DFT results

When H migration toward the interior of rhodium at its stepped (211) surface (surface-to-subsurface absorption (depth ≤2.15 Å) of the weakest-bound H from a 15.5 nm⁻² layer (11 per cell), most stable site to most stable site, other adatoms kept on the surface, no tunneling correction) is calculated with RPBE + harmonic transition-state theory on rescaled rev-vdW-DF2 geometries and vibrations (remark: not checked against measurements), the base-10 logarithm of the rate constant in s⁻¹ at 200 °C is 5.9, the base-10 logarithm of the rate constant in s⁻¹ at 300 °C is 7.1 and the base-10 logarithm of the rate constant in s⁻¹ at 400 °C is 8.0.

We ran rev-vdW-DF2 + harmonic transition-state theory on S migration (outward) at IrSi(011) (Si termination) (axes b < a < c, 1.3 S atoms/nm², from its most stable site 2.15 to 4.3 Å deep to that up to 2.15 Å deep) (remark: not checked against measurements; a whole plane shifted sideways, so it may depend on the slab's size) and found that its base-10 logarithm of the rate constant in s⁻¹ at 200 °C is -0.6, its base-10 logarithm of the rate constant in s⁻¹ at 300 °C is 1.8 and its base-10 logarithm of the rate constant in s⁻¹ at 400 °C is 3.6.